Calculated properties

| Crystal | Space group | Method | Result |
|---|---|---|---|
| Sr2CaCu6(BO3)6 | C2 | r2SCAN+U | highest vibration at Γ, without the longitudinal shift 1394 cm⁻¹; share of the strongest infrared line in the strength of all 21 %; strength of the strongest infrared line 4491 km/mol per formula unit; strength per volume of all the infrared lines 53.50 km/mol per Å³; frequency of the strongest infrared line 1332 cm⁻¹ |
| YNiC2 | Amm2 | r²SCAN | highest vibration at Γ, without the longitudinal shift 1362 cm⁻¹; lowest optical vibration 196 cm⁻¹; frequency of Y in step with its own copies 147.9 cm⁻¹ |
| K2Cu(CO3)2 | Fdd2 | r2SCAN+U | highest vibration at Γ, without the longitudinal shift 1547 cm⁻¹; share of the strongest infrared line in the strength of all 40 %; strength of the strongest infrared line 2613 km/mol per formula unit; strength per volume of all the infrared lines 42.86 km/mol per Å³; frequency of the strongest infrared line 1321 cm⁻¹ |
| CaCu4In | F-43m | r²SCAN | highest vibration at Γ, without the longitudinal shift 249 cm⁻¹; lowest optical vibration 105 cm⁻¹; frequency of Ca in step with its own copies 210.8 cm⁻¹ |
| double perovskite Sr2InNbO6 | P2_1/c | r²SCAN | highest vibration at Γ, without the longitudinal shift 792 cm⁻¹; strongest Raman line between 700 and 1400 cm⁻¹ 792 cm⁻¹; scattering efficiency of the strongest Raman line between 700 and 1400 cm⁻¹ 30.6 10⁻⁹ per cm and steradian; share of the strongest Raman line between 700 and 1400 cm⁻¹ in the spectrum's area 11 %; scattering efficiency of all the Raman lines between 700 and 1400 cm⁻¹, longitudinal ones aside 30.8 10⁻⁹ per cm and steradian |
| YAl3Ge3 | P63/mmc | r²SCAN | highest vibration at Γ, without the longitudinal shift 413 cm⁻¹; lowest optical vibration -161 cm⁻¹ |
| MgTa2N3 | P6_3/mcm | r²SCAN | highest vibration at Γ, without the longitudinal shift 710 cm⁻¹; lowest optical vibration 104 cm⁻¹; root-mean-square frequency of the vibrations 451 cm⁻¹ |
| SrGeTeO6 | P312 | r²SCAN | highest vibration at Γ, without the longitudinal shift 715 cm⁻¹; strongest Raman line between 120 and 400 cm⁻¹ 234 cm⁻¹; scattering efficiency of the strongest Raman line between 120 and 400 cm⁻¹ 17.7 10⁻⁹ per cm and steradian; share of the strongest Raman line between 120 and 400 cm⁻¹ in the spectrum's area 5 %; scattering efficiency of all the Raman lines between 120 and 400 cm⁻¹, longitudinal ones aside 28.3 10⁻⁹ per cm and steradian |